Calculated properties

Sn4CuAu2(001) slab (C2/m, monoclinic), thickness t = 17.6 Å / r2SCAN+D3(BJ)-ATM / density of states within about 0.2 eV of the Fermi energy 0.372 states/eV per atom
TiV5W6 (Immm), (001) surface, 6.5 Å film / PBEsol / density of states within about 0.2 eV of the Fermi energy 1.121 states/eV per atom